DFT results

r²SCAN run on Sc4Te3Se (Cmmm), (110) surface, ending in half a plane of Te over Sc finished: surface energy = 0.8 J/m2
r²SCAN+U+rVV10 run on rubidium iron iodide (RbFe2I8) (No. 12) finished: exfoliation energy = 8.0 meV/Å², exfoliation energy = 63 meV/atom, layer ionisation energy = 6.55 eV
r²SCAN with HSE06 band edges run on ClDyMoO4 (No. 12), V_Dy (remark: 4f levels left out) finished: transition level above valence band (+1/-1) = 0.59 eV, transition level below conduction band (+1/-1) = 3.21 eV, transition level above valence band (-1/-2) = 1.88 eV, transition level below conduction band (-1/-2) = 1.93 eV, transition level above valence band (-2/-3) = 2.28 eV, transition level below conduction band (-2/-3) = 1.53 eV
r²SCAN run on scandium titanium nitride (ScTi2N3) (No. 71) finished: energy of formation = -2.0 eV/atom
HSE06 run on CdSO4 (cadmium sulphate) (No. 63), (112) surface plane, outermost layer O, subsurface O and O, from the bulk band edges finished: ionization energy = 9.1 eV
r²SCAN+rVV10 with HSE06 band edges run on Pd(IO3)2 (Pbca), Nd on Pd's site (remark: further charges may be stable; 4f levels left out) finished: transition level above valence band (+1/0) = 2.05 eV, transition level below conduction band (+1/0) = 0.80 eV
r²SCAN+rVV10 with HSE06 band edges run on Ac3IS8Si2 (No. 15), Zr_Ac, site 8f at 0.2 0.38 0.68 finished: zero phonon line (hole capture at charge 0) = 2.06 eV, relaxation energy (hole capture at charge 0) = 0.40 eV, mean phonon energy (hole capture at charge 0) = 33 meV, lower bound on the Huang Rhys factor (hole capture at charge 0) = 12.0, classical barrier to nonradiative capture (hole capture at charge 0) = 1.72 eV, emission peak if radiative (hole capture at charge 0) = 1.66 eV
r²SCAN+U run on BCrO4Pb (No. 62), (100) surface plane, outermost layer O (out of 3 O), subsurface B, 2 O (out of 3 O) and O finished: filled surface states above valence top = 0.33 eV, empty surface states below conduction bottom = 0.97 eV, tensile surface stress averaged over directions = -0.9 N/m